Computed values

We ran HSE06 + spin-orbit coupling on mobile holes (h⁺) in tetragonal Ba₃Lu₂O₆ in I4/mmm and found that its S at carrier concentration 1e+18 cm⁻³ and T = 300 K is 639 μV/K, its S at carrier concentration 1e+19 cm⁻³ and T = 300 K is 442 μV/K, its S at carrier concentration 1e+20 cm⁻³ and T = 300 K is 255 μV/K and its S at carrier concentration 1e+21 cm⁻³ and T = 300 K is 144 μV/K. When holes in Ge(SeO3)2 in P21/c is calculated with HSE06 + spin-orbit coupling (remark: The holes are so heavy that they may hop rather than move in bands, which the calculation assumes), the S at carrier concentration 1e+18 cm⁻³ and T = 300 K is 749 μV/K, the S at carrier concentration 1e+19 cm⁻³ and T = 300 K is 551 μV/K, the S at carrier concentration 1e+20 cm⁻³ and T = 300 K is 354 μV/K and the S at carrier concentration 1e+21 cm⁻³ and T = 300 K is 168 μV/K. We ran HSE06 + spin-orbit coupling on mobile electrons in marcasite-type FeSe₂ in Pnnm and found that its S at carrier concentration 1e+18 cm⁻³ and T = 300 K is -491 μV/K, its S at carrier concentration 1e+19 cm⁻³ and T = 300 K is -296 μV/K, its S at carrier concentration 1e+20 cm⁻³ and T = 300 K is -123 μV/K and its S at carrier concentration 1e+21 cm⁻³ and T = 300 K is -54 μV/K. When mobile holes (h⁺) in rhombohedral LiHF₂ in R3̄m is calculated with HSE06 + spin-orbit coupling, the S at carrier concentration 1e+18 cm⁻³ and T = 300 K is 844 μV/K, the S at carrier concentration 1e+19 cm⁻³ and T = 300 K is 645 μV/K, the S at carrier concentration 1e+20 cm⁻³ and T = 300 K is 447 μV/K and the S at carrier concentration 1e+21 cm⁻³ and T = 300 K is 251 μV/K. When mobile holes (h⁺) in hexagonal Zn₄InGaO₇ in P6₃/mmc is calculated with HSE06 + spin-orbit coupling, the S at carrier concentration 1e+18 cm⁻³ and T = 300 K is 675 μV/K, the S at carrier concentration 1e+19 cm⁻³ and T = 300 K is 477 μV/K, the S at carrier concentration 1e+20 cm⁻³ and T = 300 K is 283 μV/K and the S at carrier concentration 1e+21 cm⁻³ and T = 300 K is 102 μV/K. We ran r2SCAN + spin-orbit coupling on mobile electrons in orthorhombic Sr₂ScAlS₅ in Cmc2₁ and found that its S at carrier concentration 1e+21 cm⁻³ and T = 300 K is -17 μV/K. We ran HSE06 + spin-orbit coupling on mobile holes (h⁺) in orthorhombic BaTeF₆ in Fdd2 (remark: The holes are so heavy that they may hop rather than move in bands, which the calculation assumes) and found that its S at carrier concentration 1e+18 cm⁻³ and T = 300 K is 752 μV/K, its S at carrier concentration 1e+19 cm⁻³ and T = 300 K is 554 μV/K, its S at carrier concentration 1e+20 cm⁻³ and T = 300 K is 355 μV/K and its S at carrier concentration 1e+21 cm⁻³ and T = 300 K is 157 μV/K. When mobile holes (h⁺) in orthorhombic BaPbO₃ is calculated with HSE06 + spin-orbit coupling, the S at carrier concentration 1e+18 cm⁻³ and T = 300 K is 616 μV/K, the S at carrier concentration 1e+19 cm⁻³ and T = 300 K is 419 μV/K, the S at carrier concentration 1e+20 cm⁻³ and T = 300 K is 230 μV/K and the S at carrier concentration 1e+21 cm⁻³ and T = 300 K is 78 μV/K. When electrons in Bi2O2(TeO3) in Aem2 is calculated with r2SCAN + spin-orbit coupling, the S at carrier concentration 1e+21 cm⁻³ and T = 300 K is -8 μV/K. We ran r2SCAN + spin-orbit coupling on mobile holes (h⁺) in hexagonal Sb₂Te (remark: The undoped crystal's own electrons and holes change the coefficient by 10 μV/K or more up to 10¹⁹ per cm³ at 300 K, up to 10²⁰ at 600 K and up to 10²⁰ at 900 K, and the second set's often at heavier doping and lower temperature too. Those values, of which some even have their sign reversed, hang on the gap, and on giving electrons and holes the same relaxation time. r2SCAN can close a real gap) and found that its S at carrier concentration 1e+18 cm⁻³ and T = 300 K is 46 μV/K and its S at carrier concentration 1e+21 cm⁻³ and T = 300 K is 21 μV/K. We ran HSE06 + spin-orbit coupling on mobile holes (h⁺) in rhombohedral Ba₂RhTeO₆ in R3̄m and found that its S at carrier concentration 1e+21 cm⁻³ and T = 300 K is 50 μV/K. We ran r2SCAN + spin-orbit coupling on electrons in La3NS3 in Pnma and found that its S at carrier concentration 1e+21 cm⁻³ and T = 300 K is -13 μV/K. When electrons in Ba3Cd2Sb4 in C2/m is calculated with r2SCAN + spin-orbit coupling (remark: The undoped crystal's own electrons and holes change the coefficient by 10 μV/K or more up to 10²⁰ per cm³ at 300 K, up to 10²⁰ at 600 K and up to 10²⁰ at 900 K, and the second set's often at heavier doping and lower temperature too. Those values hang on the overlap, and on giving electrons and holes the same relaxation time. r2SCAN can close a real gap. HSE06 gives these bands no gap), the S at carrier concentration 1e+18 cm⁻³ and T = 300 K is -8 μV/K and the S at carrier concentration 1e+20 cm⁻³ and T = 300 K is -25 μV/K. We ran r2SCAN + spin-orbit coupling on mobile electrons in rhombohedral ordered HgTe₀.₈S₀.₂ in R3m (remark: The undoped crystal's own electrons and holes change the coefficient by 10 μV/K or more up to 10¹⁹ per cm³ at 300 K, up to 10²⁰ at 600 K and up to 10²⁰ at 900 K, and the second set's often at heavier doping and lower temperature too. Those values hang on the gap, and on giving electrons and holes the same relaxation time. r2SCAN usually makes a gap too narrow) and found that its S at carrier concentration 1e+18 cm⁻³ and T = 300 K is -4 μV/K. When mobile holes (h⁺) in monoclinic Ba₂GeTe₂S₂ in P2₁/m is calculated with HSE06 + spin-orbit coupling, the S at carrier concentration 1e+21 cm⁻³ and T = 300 K is 19 μV/K. When mobile holes (h⁺) in monoclinic Sr₂AuP in P2₁/m is calculated with HSE06 + spin-orbit coupling, the S at carrier concentration 1e+18 cm⁻³ and T = 300 K is 559 μV/K, the S at carrier concentration 1e+19 cm⁻³ and T = 300 K is 364 μV/K, the S at carrier concentration 1e+20 cm⁻³ and T = 300 K is 191 μV/K and the S at carrier concentration 1e+21 cm⁻³ and T = 300 K is 76 μV/K. We ran HSE06 + spin-orbit coupling on mobile electrons in monoclinic ordered BeSnAs₀.₅P₁.₅ in C2 and found that its S at carrier concentration 1e+18 cm⁻³ and T = 300 K is -464 μV/K, its S at carrier concentration 1e+19 cm⁻³ and T = 300 K is -269 μV/K, its S at carrier concentration 1e+20 cm⁻³ and T = 300 K is -101 μV/K and its S at carrier concentration 1e+21 cm⁻³ and T = 300 K is -41 μV/K. When electrons in (NH4)2SrFe(CN)6·2H2O in C2/c is calculated with r2SCAN + spin-orbit coupling (remark: The electrons are so heavy that they may hop rather than move in bands, which the calculation assumes), the S at carrier concentration 1e+21 cm⁻³ and T = 300 K is -113 μV/K. We ran r2SCAN + spin-orbit coupling on holes in AgTeSe3 in C2/m (remark: The undoped crystal's own electrons and holes change the coefficient by 10 μV/K or more up to 10²⁰ per cm³ at 300 K, up to 10²⁰ at 600 K and up to 10²¹ at 900 K, and the second set's often at heavier doping and lower temperature too. Those values, of which some even have their sign reversed, hang on the overlap, and on giving electrons and holes the same relaxation time. r2SCAN can close a real gap. HSE06 gives these bands a gap of 0.16 eV) and found that its S at carrier concentration 1e+19 cm⁻³ and T = 300 K is -10 μV/K. When mobile holes (h⁺) in trigonal Sr₂CaTe₃ in P3̄m1 is calculated with HSE06 + spin-orbit coupling, the S at carrier concentration 1e+18 cm⁻³ and T = 300 K is 452 μV/K, the S at carrier concentration 1e+19 cm⁻³ and T = 300 K is 259 μV/K, the S at carrier concentration 1e+20 cm⁻³ and T = 300 K is 97 μV/K and the S at carrier concentration 1e+21 cm⁻³ and T = 300 K is 21 μV/K. We ran HSE06 + spin-orbit coupling on mobile holes (h⁺) in orthorhombic BaSrGe in Pnma and found that its S at carrier concentration 1e+21 cm⁻³ and T = 300 K is 38 μV/K. We ran HSE06 + spin-orbit coupling on mobile holes (h⁺) in LiMgPdSn-type TiFeCoAl and found that its S at carrier concentration 1e+18 cm⁻³ and T = 300 K is 548 μV/K, its S at carrier concentration 1e+19 cm⁻³ and T = 300 K is 351 μV/K, its S at carrier concentration 1e+20 cm⁻³ and T = 300 K is 168 μV/K and its S at carrier concentration 1e+21 cm⁻³ and T = 300 K is 49 μV/K. When mobile holes (h⁺) in hexagonal WNiP₂ in P6₃/mmc is calculated with r2SCAN + spin-orbit coupling (remark: The undoped crystal's own electrons and holes change the coefficient by 10 μV/K or more up to 10²¹ per cm³ at 300 K, up to 10²¹ at 600 K and up to 10²¹ at 900 K, and the second set's often at heavier doping and lower temperature too. Those values, of which some even have their sign reversed, hang on the overlap, and on giving electrons and holes the same relaxation time. r2SCAN can close a real gap. HSE06 gives these bands no gap), the S at carrier concentration 1e+21 cm⁻³ and T = 300 K is -3 μV/K. When electrons in Bi7Ta3O18 in P1 is calculated with r2SCAN + spin-orbit coupling, the S at carrier concentration 1e+21 cm⁻³ and T = 300 K is -28 μV/K. When holes in Ca3SiO in Pnma is calculated with HSE06 + spin-orbit coupling, the S at carrier concentration 1e+21 cm⁻³ and T = 300 K is 24 μV/K. When mobile electrons in orthorhombic Ba₃B₂N₄ in P2₁2₁2₁ is calculated with r2SCAN + spin-orbit coupling, the S at carrier concentration 1e+21 cm⁻³ and T = 300 K is -25 μV/K. When mobile electrons in tetragonal K₃Ta(O₂)₄ in I4̄2m is calculated with HSE06 + spin-orbit coupling, the S at carrier concentration 1e+18 cm⁻³ and T = 300 K is -590 μV/K, the S at carrier concentration 1e+19 cm⁻³ and T = 300 K is -393 μV/K, the S at carrier concentration 1e+20 cm⁻³ and T = 300 K is -206 μV/K and the S at carrier concentration 1e+21 cm⁻³ and T = 300 K is -90 μV/K. We ran HSE06 + spin-orbit coupling on mobile holes (h⁺) in monoclinic Ca₂GaTaO₆ in P2₁/c (remark: The holes are so heavy that they may hop rather than move in bands, which the calculation assumes) and found that its S at carrier concentration 1e+18 cm⁻³ and T = 300 K is 781 μV/K, its S at carrier concentration 1e+19 cm⁻³ and T = 300 K is 583 μV/K, its S at carrier concentration 1e+20 cm⁻³ and T = 300 K is 386 μV/K and its S at carrier concentration 1e+21 cm⁻³ and T = 300 K is 197 μV/K. When electrons in Zn4In2O7 in P63/mmc is calculated with r2SCAN + spin-orbit coupling, the S at carrier concentration 1e+20 cm⁻³ and T = 300 K is -31 μV/K. When mobile holes (h⁺) in orthorhombic Sm(OH)₂Cl in Pnma is calculated with HSE06, the S at carrier concentration 1e+18 cm⁻³ and T = 300 K is 602 μV/K, the S at carrier concentration 1e+19 cm⁻³ and T = 300 K is 405 μV/K, the S at carrier concentration 1e+20 cm⁻³ and T = 300 K is 217 μV/K and the S at carrier concentration 1e+21 cm⁻³ and T = 300 K is 79 μV/K. We ran HSE06 + spin-orbit coupling on holes in Nb4AlC3 in P63/mmc and found that its S at carrier concentration 1e+18 cm⁻³ and T = 300 K is -14 μV/K, its S at carrier concentration 1e+19 cm⁻³ and T = 300 K is -14 μV/K, its S at carrier concentration 1e+20 cm⁻³ and T = 300 K is -14 μV/K and its S at carrier concentration 1e+21 cm⁻³ and T = 300 K is -13 μV/K. We ran r2SCAN + spin-orbit coupling on mobile electrons in hexagonal PbTe in P6₃/mmc (remark: The undoped crystal's own electrons and holes change the coefficient by 10 μV/K or more up to 10¹⁹ per cm³ at 300 K, up to 10²⁰ at 600 K and up to 10²⁰ at 900 K, and the second set's often at heavier doping and lower temperature too. Those values, of which some even have their sign reversed, hang on the overlap, and on giving electrons and holes the same relaxation time. r2SCAN can close a real gap. HSE06 gives these bands no gap) and found that its S at carrier concentration 1e+19 cm⁻³ and T = 300 K is 3 μV/K.